With PBEsol, we obtain for Mn2CuCoSe4 in P-42m (remark: doubtful) a density of states within about 0.2 eV of the Fermi energy of 0.576 states/eV per atom, a spin polarisation of the electronic states near the Fermi level of 85.18 % and a largest on-site spin moment of 3.452 μ_B.
With MS-PBEl, we obtain for MnTe in F-43m (+1.5% biaxial strain in the (111) plane) a largest on-site spin moment of 4.458 μ_B. Experiment gives unstrained MnTe (NiAs type, P63/mmc) an ordered moment of 5 μB (for Mn).
Calculations on Be3CdCu3S7 in R3m with PET-OMAD-S (machine-learned potential) yield an average volume per atom of 16.6 A^3/atom.
Calculations on Nb3Ru4Ag in I4/mmm with PBEsol yield a c33 of 337.4 GPa, a c44 of 105.3 GPa, a ν_VRH of 0.329, an isotropic aggregate VP of 5.891 km/s, a S-wave velocity of the polycrystalline material of 2.973 km/s and a Debye temperature ΘD from the average sound velocity of 399.6 K.
Calculations on MnFeGe in Pmmn (+0.8% biaxial strain in the (001) plane) with LDA yield an E_strain of 1.506 meV atom⁻¹ and an average in-plane stress (σxx + σyy)/2 (tensile > 0) of 2.478 GPa.
Calculations on Ti2W7 in P-3m1 (uniaxially strained by +1.2% along [1-100]) with r2SCAN yield a density of states within about 0.2 eV of the Fermi energy of 0.702 states/eV per atom, an E_strain of 1.342 meV atom⁻¹ and a longitudinal stress in uniaxial tension (+) or compression (−) of 2.462 GPa.
Calculations on TaNbCo3Al3 in P4mm (-1% equibiaxial strain in (001)) with PBEsol yield an average volume per atom of 13.6 A^3/atom.
Calculations on Ca4ZnSe5 in R-3m with r2SCAN yield an electron effective mass m* of 0.55 m_0.
Calculations on Cd5Zn2Se3Te4 in R3m with r2SCAN yield an a-axis lattice constant of 4.417 Å, a lattice constant c of 75.88 Å, a D_calc of 5.595 g/cm^3, a mean nearest-neighbor separation of 2.660 Å, a d_min(Te–first shell) of 2.642 Å and a d_max from Te to its first coordination shell of 2.837 Å.
With HSE06, we obtain for LuNdO2 in R-3m a total magnetic moment per atom of 0.87 μB per atom.
With PET-OMAD-S (machine-learned potential), we obtain for CsRbBi3 in Fmmm an average volume per atom of 45.5 A^3/atom.
Calculations on MgVO3 in Cmcm ((100) biaxial strain, ε∥ = +2.4%, ε⊥ = 0) with HSE06 yield a theoretical bandgap energy of 3.98 eV.
Calculations on LuTaN2O in P4mm (P = 10 GPa) with r2SCAN yield a theoretical smallest valence-to-conduction band gap at the same k-point of 1.665 eV.
With LAK, we obtain for RuO4 in C2/c (P = 1.5 GPa) a 50th-percentile optical transition energy of 5.009 eV.
With HSE06+D3(BJ), we obtain for PtV2S6 in C2/m (P = 6 GPa) a theoretical bandgap energy of 0.00 eV.
With r²SCAN+rVV10, we obtain for Mo7Co in Im-3m a density of states within about 0.2 eV of the Fermi energy of 0.676 states/eV per atom, a spin polarisation of the electronic states near the Fermi level of 22.47 % and a largest on-site spin moment of 1.828 μ_B.
Calculations on AuCl3 in P21/c (P = 1 GPa) with HSE06+D3 yield a theoretical bandgap energy of 2.49 eV.
Calculations on ordered AlAs0.75Sb0.25 in I-42m with r²SCAN+rVV10 yield a hole effective mass mh* harmonically averaged over directions of 0.246 m_0 and a 50th-percentile optical transition energy of 4.541 eV.
Calculations on MnFeRhGe in F-43m with PBEsol yield an a-axis lattice constant of 5.820 Å, a D_calc of 9.649 g/cm^3, a mean nearest-neighbor separation of 2.520 Å, a d_min(Fe–first shell) of 2.520 Å and a d_max from Fe to its first coordination shell of 2.520 Å.
With PBEsol, we obtain for ordered Cs2.5K0.5Sb in P-6m2 a formation energy of -0.40 eV/atom.
With optB88-vdW, we obtain for IrAu7 in Fm-3m an average volume per atom of 17.5 A^3/atom.
With HSE06, we obtain for Y3NbO7 in Cmcm a theoretical bandgap energy of 4.46 eV.
Calculations on Nb3SnS5Se3 in P3m1 (P = 1 GPa) with r²SCAN+rVV10 yield an a-axis lattice constant of 3.500 Å, a lattice constant c of 23.70 Å, a D_calc of 5.248 g/cm^3, a mean nearest-neighbor separation of 2.538 Å, a d_min(S–first shell) of 2.487 Å and a d_max from S to its first coordination shell of 2.499 Å.
With r²SCAN+SOC, we obtain for Lu4InGaN2 in P-6m2 a density of states within about 0.2 eV of the Fermi energy of 0.439 states/eV per atom.